PBEsol on r²SCAN geometries predicts that a palladium dopant on an iridium site in IrAl [Pm-3m] (remark: not checked against measurements) has a dissolution energy of Pd with elemental bulk Pd and Ir as reference states of 0.33 eV.